First-principles data

When an N atom (in C9H17HfN2; bonded to 2 C and Hf, and to Si of the surface) of the adsorbed product of the step HfCp(NMe2)3 → Hf(C5H5)(NMe2)2* + NMe2* on bare Si(100) p(2×2) surface with tilted dimers (adsorbate coverage of 0.85 per nm²) is calculated with r2SCAN on r2SCAN+rVV10 geometries (remark: the product may have lower forms), the atoms-in-molecules (AIM) charge on N in the ground state is -1.51 e, the final-state Bader charge of N, including the core-hole charge is -1.34 e and the increase in the adsorbate's Bader electron population with the core hole (an overestimate of the charge transfer) is 0.26.

When the electron-impact fragmentation of CH2FCH2F gas into the cation CH2FCHF⁺ and the atomic anion H⁻ (parent molecule: 1,2-difluoroethane) is calculated with CCSD(T)//ωB97X-D3(BJ) (remark: not checked against measurements), the thermochemical onset at 0 K is 12.02 eV.